DFT results

Sc2CoIn (space group P4/mmm), -1.5% biaxial strain in the (100) plane by HISS → lowest optical phonon at the zone centre (negative if imaginary) 128.0 cm⁻¹
aluminium diboride (space group P6/mmm, hexagonal), +1.2% [11-20] uniaxial strain by SG4 → lowest optical phonon at the zone centre (negative if imaginary) 295.1 cm⁻¹
B3P2Sb (space group P-4m2) by PET-MAD-S 1.6+D3(BJ) (machine-learned potential) → lowest optical phonon at the zone centre (negative if imaginary) 106.0 cm⁻¹
Ga6As5Sb (space group Pmm2) by DFT (PBEsol) → lowest optical phonon at the zone centre (negative if imaginary) 49.00 cm⁻¹, mean lattice thermal conductivity at 300 K 20.39 W/(m K), mean lattice thermal conductivity at 300 K with a single isotope of each element 20.69 W/(m K)
Pt-Co-Cu compound PtCo2Cu3 (space group P-6m2, hexagonal) by MACE-MPA-0 (machine-learned potential) → lowest optical phonon at the zone centre (negative if imaginary) 42.54 cm⁻¹
W-Co compound WCo2 (space group Fd-3m, cubic), keeping the TaCo2 lattice by r2SCAN meta-GGA → lowest optical phonon at the zone centre (negative if imaginary) 89.68 cm⁻¹
NaCuGaBO4 (space group I-4) by MACE-MPA-0 (machine-learned potential) → lowest optical phonon at the zone centre (negative if imaginary) 69.58 cm⁻¹
MnZn2CoSe4 (manganese zinc cobalt selenide) (space group P-42m, tetragonal), +1.5% [001] uniaxial strain, lateral dimensions fixed by MACE-MPA-0 (machine-learned potential) (remark: doubtful: it relaxed to a cell whose proportions differ from the given one's by over 8%) → lowest optical phonon at the zone centre (negative if imaginary) 55.24 cm⁻¹
In3AlO6 (space group P-6m2), +1.6% uniaxial strain along [11-20] by r2SCAN meta-GGA → lowest optical phonon at the zone centre (negative if imaginary) 74.48 cm⁻¹
SiC (space group P3m1), +3% biaxial strain in the (11-20) plane, other dimensions held by GFN1-xTB (tight binding) → lowest optical phonon at the zone centre (negative if imaginary) 144.7 cm⁻¹
Ba2MgF6 (barium magnesium fluoride) (space group I4/mmm, tetragonal), ε_biax = +0.75% in the (001) plane by r2SCAN meta-GGA → lowest optical phonon at the zone centre (negative if imaginary) 80.02 cm⁻¹, mean electronic relative permittivity 2.395, long-wavelength refractive index (mean over directions) 1.548, birefringence (extraordinary less ordinary index) -0.012
HfTa2NbC4 (space group Pmmm) by PET-OMAD-S (machine-learned potential) → lowest optical phonon at the zone centre (negative if imaginary) 85.86 cm⁻¹
Hf-Ni-Rh-In compound HfNiRhIn (space group F-43m, cubic), keeping the HfRuRhIn lattice by SevenNet-0 (machine-learned potential) → lowest optical phonon at the zone centre (negative if imaginary) 53.22 cm⁻¹
TaV3CN3 (space group P4mm, tetragonal) by PET-OMat-S (machine-learned potential) → lowest optical phonon at the zone centre (negative if imaginary) -49.07 cm⁻¹
Sr2SbSnP (space group P21/m) by r2SCAN meta-GGA → lowest optical phonon at the zone centre (negative if imaginary) 46.89 cm⁻¹, mean lattice thermal conductivity at 300 K 1.958 W/(m K), mean lattice thermal conductivity at 300 K with a single isotope of each element 1.967 W/(m K)
Au3BiSe4 (space group C2/m), on the lattice of Ag3BiSe4 by r2SCAN meta-GGA → lowest optical phonon at the zone centre (negative if imaginary) -106.5 cm⁻¹
Heusler FeCo2Ge (space group Fm-3m), +2.4% uniaxial strain along [110] by DFT (PBEsol) → lowest optical phonon at the zone centre (negative if imaginary) 175.7 cm⁻¹
Nb2Ge (niobium germanide) (space group P4/nmm, tetragonal) by DFT (PBEsol) → lowest optical phonon at the zone centre (negative if imaginary) 95.33 cm⁻¹
In2SnS (space group I-42d), +1.5% biaxial strain in the (001) plane, other dimensions held by PET-OMat-S (machine-learned potential) → lowest optical phonon at the zone centre (negative if imaginary) 37.22 cm⁻¹
Ti3Cu2Al (space group P4/mmm) by PET-OMat-S (machine-learned potential) → lowest optical phonon at the zone centre (negative if imaginary) 107.6 cm⁻¹
C16 Zr2Ni (space group I4/mcm), +0.75% uniaxial strain along [110] by HSE06 hybrid DFT → lowest optical phonon at the zone centre (negative if imaginary) 122.6 cm⁻¹
zincblende magnesium selenide (space group F-43m, cubic), ε_biax = +3% in the (001) plane by DFT-LDA → lowest optical phonon at the zone centre (negative if imaginary) 262.0 cm⁻¹, mean electronic relative permittivity 4.795, long-wavelength refractive index (mean over directions) 2.190, birefringence (extraordinary less ordinary index) -0.010; vs experiment: unstrained MgSe (halite type, Fm-3m): refractive index = 2.48 (at 589 nm); unstrained MgSe (rock-salt, Fm-3m): electronic permittivity = 5.95
Ni-In compound Ni3In (space group P63/mmc, hexagonal), -0.8% [1-100] uniaxial strain by DFT (PBEsol) → lowest optical phonon at the zone centre (negative if imaginary) 87.09 cm⁻¹
Na2Cu2ZrSe4 (sodium copper zirconium selenide) (space group C2/m, monoclinic), keeping the Na2Cu2ZrS4 lattice by DFT (PBEsol) → lowest optical phonon at the zone centre (negative if imaginary) 69.17 cm⁻¹
Zn3Cd2In2S8 (zinc cadmium indium sulfide) (space group F222, orthorhombic), -3.6% biaxial strain in (001), no Poisson relaxation by HSEsol → lowest optical phonon at the zone centre (negative if imaginary) 34.48 cm⁻¹
Sr2AuSb (strontium gold antimonide) (space group P4/mmm, tetragonal) by AM05 → lowest optical phonon at the zone centre (negative if imaginary) 40.16 cm⁻¹
Pd4AuIn (space group C2/m), at 9 GPa by PET-MAD-S 1.6 (machine-learned potential) → lowest optical phonon at the zone centre (negative if imaginary) 104.7 cm⁻¹
yttrium hypocarbide electride, ε_biax = -1.6% in the (0001) plane by PET-OMAD-S (machine-learned potential) → lowest optical phonon at the zone centre (negative if imaginary) 132.9 cm⁻¹
Al2Ga2P2NSb (space group Pmm2, orthorhombic) by PET-OMAD-S (machine-learned potential) → lowest optical phonon at the zone centre (negative if imaginary) 65.80 cm⁻¹
AgAuZnGeTe4 (space group I-4) by r2SCAN meta-GGA → lowest optical phonon at the zone centre (negative if imaginary) 20.02 cm⁻¹
Y6C3Se2S (space group C2/m, monoclinic), pressure: 1.5 GPa by MACE-MPA-0 (machine-learned potential) → lowest optical phonon at the zone centre (negative if imaginary) 114.7 cm⁻¹
Rb2LiInBr2Cl4 (space group P-1) by DFT (PBEsol) → lowest optical phonon at the zone centre (negative if imaginary) 17.36 cm⁻¹, mean electronic relative permittivity 3.026, long-wavelength refractive index (mean over directions) 1.740